{"compound": "Cr3Pt", "space_group": "Pm-3n", "system": "double counting: fixed, bands: r2scan, kelvin: 600", "method": "r2SCAN+DMFT at 600 K with a fixed double counting, paramagnetic", "paramagnet's gap by DMFT [eV]": 0.0, "paramagnet's largest lasting local moment along one axis by DMFT [μB]": 1.00, "largest instantaneous local moment along one axis by DMFT [μB]": 2.32}
{"compound": "Cd2O7Sb2", "space_group": "P21", "method": "DFT (r2SCAN)", "volume [Å³ per atom]": 12.6}